We ran HSE06 on r2SCAN geometries on an O atom (bonded to 2 In and 2 Zn; 3.14 Å from the defect) at an O vacancy (charge 0; the missing O was bonded to 2 In and 1 Zn; nearest metals In at 1.8 Å, In at 1.9 Å, Zn at 2.0 Å, Ga at 3.0 Å and Zn at 3.4 Å) in melt-quenched amorphous InGaZnO₄ (quench rate 3 K/ps) (remark: such values missed their lab check; a learned potential made the glass) and found that its NQCC C_Q for ¹⁷O is 2.20 MHz.
When an O atom (of a hydroxyl; neighbours Ga at 1.89 Å (which has 4 O), Zn at 2.16 Å (3 O), In at 2.50 Å (6 O); H at 0.966 Å; 0.97 Å from the defect) at interstitial H (charge -1; as a hydroxyl; nearest metals Ga at 2.5 Å, Zn at 2.8 Å, In at 2.9 Å, Ga at 3.0 Å and Zn at 3.3 Å) in amorphous 1:1:2 indium-gallium-zinc oxide is calculated with r2SCAN meta-GGA (remark: such values missed their lab check; a learned potential made the glass; metals trap two of the electrons, and in HSE06 such forms are almost never as stable as charge +1; includes a lasting rearrangement of the glass), the NQCC C_Q for ¹⁷O is -6.63 MHz and the asymmetry parameter of the nuclear quadrupole interaction is 0.80.
We ran LAK on r2SCAN geometries on an O atom (bonded to 1 In, 2 Ga and 1 Zn; 2.37 Å from the defect) at interstitial H (charge -1; as a hydroxyl; nearest metals Ga at 2.4 Å, Zn at 2.5 Å, Ga at 2.8 Å, Ga at 2.9 Å and In at 3.0 Å) in amorphous In-Ga-Zn oxide (In:Ga:Zn = 4:2:3) (remark: such values missed their lab check; a learned potential made the glass; it may ionize in a larger cell; metals trap two of the electrons, and in HSE06 such forms are almost never as stable as charge +1; includes a lasting rearrangement of the glass) and found that its NQCC C_Q for ¹⁷O is -3.36 MHz.
We ran HSE06 on r2SCAN geometries on an O atom (bonded to 2 Ga and 1 Zn at 1.79 to 1.95 Å) in amorphous Ga-Zn oxide (Ga:Zn = 1:1) (defect-free, quenched sample 1) (remark: such values missed their lab check; a learned potential made the glass) and found that its NQCC C_Q for ¹⁷O is 5.45 MHz.
We ran LAK on r2SCAN geometries on an O atom (bonded to 4 In; 3.06 Å from the defect) at interstitial H (charge +1; as a hydroxyl; nearest metals In at 2.5 Å, In at 2.6 Å, In at 2.7 Å, In at 2.8 Å and In at 3.0 Å) in amorphous form of In₂O₃ (remark: such values missed their lab check; a learned potential made the glass) and found that its NQCC C_Q for ¹⁷O is 3.59 MHz.
We ran LAK on r2SCAN geometries on an O atom (bonded to 2 In and 1 Ga; 2.47 Å from the defect) at an O vacancy (charge 0; the missing O was bonded to 1 In and 2 Ga; nearest metals Ga at 1.6 Å, Ga at 1.6 Å, In at 2.1 Å, Zn at 3.2 Å and In at 3.2 Å) in amorphous 2:1:1 indium-gallium-zinc oxide (remark: such values missed their lab check; a learned potential made the glass) and found that its NQCC C_Q for ¹⁷O is 4.88 MHz.
We ran HSE06 on r2SCAN geometries on an O atom (bonded to 3 In and 1 Ga at 2.06 to 2.37 Å) in amorphous 1:2:1 indium-gallium-zinc oxide (quenched sample no. 4, free of defects) (remark: such values missed their lab check; a learned potential made the glass) and found that its NQCC C_Q for ¹⁷O is -3.08 MHz.
When an O atom (bonded to 2 In and 1 Ga; 3.38 Å from the defect) at interstitial H (charge -1; as a hydroxyl; nearest metals In at 2.6 Å, In at 2.6 Å, In at 2.7 Å, Ga at 2.8 Å and Ga at 2.9 Å) in amorphous In-Ga oxide (In:Ga = 3:1) is calculated with r2SCAN meta-GGA (remark: such values missed their lab check; a learned potential made the glass; it may ionize in a larger cell; metals trap two of the electrons, and in HSE06 such forms are almost never as stable as charge +1), the NQCC C_Q for ¹⁷O is 6.15 MHz and the asymmetry parameter of the nuclear quadrupole interaction is 0.33.